NaLi5S3 (Imm2) by HSE06 → computed smallest direct gap 4.61 eV
Bi2Fe2O5 (Pna2_1) by r2SCAN+U+rVV10 → computed smallest direct gap 0.90 eV
Ni2InAlO5 (C2/m) by HSE06 → computed smallest direct gap 2.81 eV, ρ 6.02 g/cm3
RbK2NbSe4 (I-42m) by HSEsol → computed smallest direct gap 2.48 eV, ρ 3.63 g/cm3
Fr2Nd2MgCdPo6 (P2_1/m) by HSE06 (remark: 4f levels left out) → computed smallest direct gap 1.75 eV, computed band gap in the presence of spin-orbit coupling 1.06 eV
SrLaFeRuO6 (P2_1) by HSE06 → computed smallest direct gap 1.28 eV
Nb2WO8 (Cm) by HSE06 → computed smallest direct gap 3.62 eV
Bi2CuCoO6 (P1) by r2SCAN+U+rVV10 → computed smallest direct gap 1.00 eV
Ta2NbO8 (P2) by r2SCAN → computed smallest direct gap 3.08 eV
Ba2Hg6ScCr3Os4O24 (R-3) by HSE06 → computed smallest direct gap 1.79 eV
YMn2Cm2O4NCl2 (P-4m2) by HSE06 → computed smallest direct gap 2.40 eV
tetragonal silicon(IV) sulfide (I-42d) by HSE06 → computed smallest direct gap 4.33 eV
Cs2ZnSn (Cmcm) by HSE06 → computed smallest direct gap 1.06 eV, computed band gap in the presence of spin-orbit coupling 1.07 eV
Ag11Mg11Fe3AlO3F39 (P3) by HSE06 → computed smallest direct gap 3.29 eV
aluminum fluoride oxide (Pnma) by HSE06 → computed smallest direct gap 7.30 eV, ρ 3.40 g/cm3, formation energy ΔE_cp relative to the most competing phases 76 meV per atom
NaSrSb (P-62m) by HSE06 → computed smallest direct gap 1.58 eV
RuTeS (Pnma) by r2SCAN+rVV10 → computed smallest direct gap 0.79 eV
GeNbO3F (P2_1/c) by HSE06 → computed smallest direct gap 3.69 eV, ρ 4.50 g/cm3, formation energy ΔE_cp relative to the most competing phases 98 meV per atom
Zr3Pt4Sb4 (P-43m) by HSE06 → computed smallest direct gap 1.70 eV
PdHf2O6 (Pnma) by HSE06 → computed smallest direct gap 3.76 eV, ρ 9.27 g/cm3
BaHg2(AsO4)2 (P-1) by HSE06 → computed smallest direct gap 3.67 eV
Ca2SnS4 (P2_1/m) by r2SCAN+rVV10 → computed smallest direct gap 2.10 eV
Ni2O(SO4) (I4_1/amd) by HSE06 → computed smallest direct gap 4.37 eV, ρ 4.36 g/cm3, formation energy ΔE_cp relative to the most competing phases 63 meV per atom
RuSiO4 (I41md) by HSE06 → computed smallest direct gap 2.12 eV